Calculated properties

Crystal & Case & Functional & Remark & Result \\
\hline
clean Si(111)-2×2 with adatoms & band of the antisymmetric Si-H stretch of SiH2 bonded to Cl and Si (one mode per cell) at the reacting site after the step SiH2Cl2(g) → SiH2Cl* + Cl* (at an adatom and the nearest rest atom (bare Si and bare Si)), 1.5 nm² cell & r2SCAN+rVV10 & the product may have lower forms & harmonic wavenumber 2215 cm-1; anharmonic wavenumber (Morse estimate) 2137 cm-1; harmonic wavenumber with D in place of H 1602 cm-1 \\
α-cristobalite SiO2(101) with 4.9 single silanols per nm² & gain peak (mostly the symmetric C-H stretch of CH3 bonded to C) in the infrared difference spectrum (after less before, reacting groups only, field normal to the surface, 20 cm-1 line width) of the step O-H* + Hf(MeCp)2Me(OMe) → O-Hf(MeCp)2(OMe)* + CH4, 1.6 nm² cell & r2SCAN+rVV10 & such values missed their lab check in r2SCAN+rVV10; the product may have lower forms & harmonic wavenumber 3024 cm-1 \\